HSE06 run on Cr1 Ta1 V8 (C2/m) finished: V/N = 13.4 Å^3/atom
r²SCAN run on Ir4 Nb5 Pd1 (P4/mmm), -1% uniaxial strain along [001] finished: V/N = 15.9 Å^3/atom
PET-MAD-S 1.6 (machine-learned potential) run on ordered Mg0.5Zn0.5Se0.5Te0.5 (R3m) finished: V/N = 27.8 Å^3/atom
CHGNet 0.3.0 (machine-learned potential) run on Ba2 Br2 Fe2 O1 Se2 (I4/mmm) finished: V/N = 24.1 Å^3/atom
mBEEF run on Ge1 Mn2 (P63/mmc) (remark: doubtful) finished: V/N = 13.6 Å^3/atom
PBEsol run on Ir1 Ni5 Ta1 Ti1 (Pmm2) finished: V/N = 12.1 Å^3/atom
PBEsol run on B1 In5 N5 Sb1 (Cm) (remark: doubtful: the cells may differ in a second way, such as a distortion that only some of them made, so their differences needn't come from the stated change) finished: V/N = 15.8 Å^3/atom
PBEsol run on Ge3 Se1 Te2 (P-3m1) finished: V/N = 24.2 Å^3/atom
HSE06 run on As2 Mg1 Sn2 (R-3m) finished: V/N = 24.1 Å^3/atom
WC run on Cu1 In1 Ir1 Ti1 (F-43m) finished: V/N = 15.3 Å^3/atom
PBEsol run on Co1 Fe1 Pt1 (Pnma) finished: V/N = 12.4 Å^3/atom
LDA run on As1 Ca3 Hg2 P3 (Cm) finished: V/N = 21.3 Å^3/atom